crystal & space group & case & method & remark & ¹³C isotropic hyperfine parameter a$_{iso}$ [MHz] & anisotropic ¹³C HFC A$_{aniso}$ (A∥ = A$_{iso}$ + 2A_aniso) [MHz] & site spin magnetisation (Voronoi-cell integration) [electrons] \\
\hline
4H-SiC & P6$_3$mc & $\mathrm{Sc_{Si}}$-$\mathrm{P_{Si}}$ associate, 4H polytype, charge +1, spin 1/2, on the quasi-cubic site of Si and the quasi-cubic site of Si, about C1 symmetry, nucleus: C with 4 Si at 1.88 to 1.90 Å, 2.8 Å from the atom with the most spin & DD-PBE0 on HSE06 geometries & - & 8.50 & 8.66 & 0.075 \\
diamond (C) & - & $\mathrm{v_{C}}$-$\mathrm{Be_{C}}$ associate, charge +1, spin 1/2, about Cs symmetry, nucleus: C with 3 C at 1.50 to 1.51 Å, 4.1 Å from the atom with the most spin & DD-PBE0 on HSE06 geometries & may not be the lowest state of this charge & 63.0 & 25.8 & 0.233 \\